DFT results

1. Ca3Ni5Si (P-3m1): r²SCAN calculated energy band gap 0.0 eV
2. Tl2GeBr6 (Fm-3m): HSE calculated energy band gap 1.2 eV
3. CuNNa2 (Pnma, no. 62): HSE calculated energy band gap 1.8 eV
4. AlFe8Y3 (R3m, no. 160): r²SCAN calculated energy band gap 0.0 eV
5. Si3H3OBr7·2H2O (P1, no. 1): r2SCAN+D4 calculated energy band gap 4.7 eV
6. GaN5Zn2Zr2 (R3m, no. 160): HSE calculated energy band gap 3.0 eV
7. Al3F12H6LiO2 (R-3m, no. 166): DD-r2SCANH calculated energy band gap 14.2 eV
8. Be3OsV3 (P6mm, no. 183): r²SCAN calculated energy band gap 0.0 eV